Simulation summary

When a Si vacancy with added 2 H near the interface of HfO2/SiO2 on Si0.75Ge0.25(001) strained to Si (Si$_{0.75}$Ge$_{0.25}$ side, 3.1 Å from interface 1, i.e. the upper (001) face of Si$_{0.75}$Ge$_{0.25}$ meeting SiO$_{2}$) is calculated with r2SCAN meta-GGA (remark: one site in one model; the defect moves or rebonds away from this site; an unsure charge correction; not checked against measurements), the binding energy (positive if bound) relative to 2 separate atoms of interstitial H 6.6 Å into the Si0.75Ge0.25 (Fermi level at the VBM of Si0.75Ge0.25) is 1.23 eV, the binding energy (positive if bound) relative to 2 separate atoms of interstitial H 6.6 Å into the Si0.75Ge0.25 (Fermi level at mid-gap of Si0.75Ge0.25) is 0.66 eV and the binding energy (positive if bound) relative to 2 separate atoms of interstitial H 6.6 Å into the Si0.75Ge0.25 (Fermi level at the CBM of Si0.75Ge0.25) is -0.99 eV.